Calculated properties

| Compound | Space group | Case | Theory | Remark | Result |
|---|---|---|---|---|---|
| FeIn | P6/mmm | ↑↑↓ spin order | PBEsol | - | electronic density of states near the Fermi level (within about 0.2 eV) 1.540 states/eV per atom; spin polarization P close to the Fermi level -1.31 %; maximum spin magnetic moment on a single atom 1.864 μ_B; energy relative to the FM-initialized state 253.1 meV per Fe atom |
| MnOs₄Co₂Pd | I4/mmm | - | HSEsol | doubtful: it relaxed to a cell whose proportions differ from the given one's by over 8% | electronic density of states near the Fermi level (within about 0.2 eV) 0.549 states/eV per atom; spin polarization P close to the Fermi level 17.28 %; maximum spin magnetic moment on a single atom 3.744 μ_B |